Simulation summary

TiWB3 (Cmcm, #63), (111) surface | DFT-r2SCAN | surface energy 2.85 J m⁻²
LiMgP (P-43m, #215), (221) surface | DFT-r2SCAN | surface energy 0.75 J m⁻²
Li4Ni3Ti3O7(TeO6)(TeO3) (Cm, #8), (001) surface | DFT-r2SCAN | surface energy 0.54 J m⁻²
LaCuSi (P6_3/mmc, #194), (10-12) surface | DFT-PBEsol | surface energy 1.13 J m⁻²
TeI3Cl (Pmn2_1, #31), (111) surface | r2SCAN+rVV10 | surface energy 0.14 J m⁻²
Sc2Ti2O7 (C2/c, #15), (110) surface | DFT-r2SCAN | surface energy 0.96 J m⁻²
Hf6C (R-3, #148), (2-1-13) surface | DFT-r2SCAN | surface energy 2.00 J m⁻²
G-phase Ti6Co7Al16, (110) surface | DFT-r2SCAN | surface energy 2.03 J m⁻²
Er2Pd3Ga5 (Cmc21), (151) surface | DFT-r2SCAN | surface energy 1.37 J m⁻²
Sr2ZnWO6 (P2_1/c, #14), (11-3) surface | DFT-r2SCAN | surface energy 1.09 J m⁻²
RbPrTe4 (P4/nbm, #125), (001) surface | r2SCAN+rVV10 (remark: may be polar) | surface energy 0.63 J m⁻²
CsCl-type MnHg (Pm-3m, #221), (221) surface | DFT-r2SCAN (remark: perhaps lowered by a distortion) | surface energy 0.92 J m⁻²
Hf7ZrO16 (I-4m2), (100) surface | r2SCAN+rVV10 | surface energy 1.79 J m⁻²
RhPdB (Fdd2, #43), (110) surface | DFT-r2SCAN | surface energy 1.92 J m⁻²
Fe4CoAl5 (P4/mmm), (001) surface | DFT-r2SCAN | surface energy 2.47 J m⁻²
Nb4CoSi (P4/mcc, #124), (102) surface, spin-paired calculation | DFT-r2SCAN | surface energy 2.68 J m⁻²